At the optB88-vdW//rev-vdW-DF2 level, the elementary step Ru(acac)2(CO)$_{2}$(ads) → Ru(acac)(CO)$_{2}$(ads) + acac(ads) on CO-precovered Ru(10-15) (5.9 CO/nm²) (1.69 nm² cell, acac: acetylacetonate) (remark: the same calculation in rev-vdW-DF2 missed its lab check on clean surfaces' barriers; the clean surface was searched harder than the layer; DFT didn't follow the whole path; it binds differently on the clean surface; the clean surface's value is doubtful) shows an E$_{TS}$(covered) − E$_{TS}$(clean), both relative to the gas phase of 1.64 eV.